formula & symmetry & functional & ρλ figure of merit along the worst transport axis [×10⁻¹⁶ Ω m²] \\
\hline
tetragonal Mg5Ag4Au & P4/mmm & r2SCAN meta-GGA & 11.0 \\